DFT results

Within r²SCAN, B substituting for Cu in MgCu2SiSe4 in Pmn21 (1 in 8) is found to have a unit-cell parameter a of 7.836 Å, a length of lattice vector b of 6.998 Å, a unit-cell parameter c of 6.287 Å, an average distance from the dopant site to its 4 nearest neighbors of 2.099 Å and a relative change in volume per atom of -2.170 %.